Computed values

HSE06 predicts that Ba₂Ca₄P₂SbAs (I4mm) (remark: doubtful: it includes the strain energy of another functional's geometry) has an energy of mixing ΔE_mix (reference states: BaCa₂PSb and BaCa₂PAs, both in space group P4mm) of 1.024 meV atom⁻¹.
HSE06 predicts that gamma-cesium lead iodide ([100] axis strained uniaxially by -0.8%) has a calculated energy band gap of 3.2 eV.
HSE06 predicts that ReRh2 (Cmcm) (+2% biaxial strain in the (010) plane, other dimensions held) has a DOS within ~0.2 eV of E_F of 0.480 states/eV per atom, a strain-induced change in total energy of 27.36 meV atom⁻¹ and an average in-plane normal stress (+ tensile, − compressive) of 15.24 GPa.
r2SCAN gives ordered Mg₀.₅Cd₀.₅S (I-42d) (remark: without LO-TO splitting) a maximum zone-center phonon frequency (no LO-TO splitting) of 350 cm⁻¹.